First-principles data

DFT-r2SCAN predicts that monoclinic LiCeClF4 (C2/m) has a minimum lithium–fluorine bond distance d_min of 1.82 Å, a minimum cerium–fluorine bond distance d_min of 2.11 Å and a minimum cerium–chlorine bond distance d_min of 2.78 Å.
r²SCAN+rVV10 gives monoclinic AgSnTe3 (C2/m) an occupation n_4d per Ag atom of 9.9, a centre of gravity of the occupied Ag 4d states with respect to the Fermi energy of -4.25 eV, an occupation n_5s per Sn atom of 1.7, a centre of gravity of the occupied Sn 5s states with respect to the Fermi energy of -6.89 eV, an occupation n_5p per Sn atom of 2.2 and an occupation n_5s per Te atom of 1.9.
DFT-HSE06 gives orthorhombic SrYAgTe2Se (Cmcm) a theoretical band-gap energy of 1.58 eV.
r²SCAN shifted to the HSE06 gap predicts that Ca6AsN2Br3 (C2/m) has an index of refraction at 589 nm for light polarized perpendicular to the ab-plane of 2.31, a refractive index for 589 nm light polarised parallel to the b-axis of 2.34 and an a-axis refractive index at 589 nm of 2.35.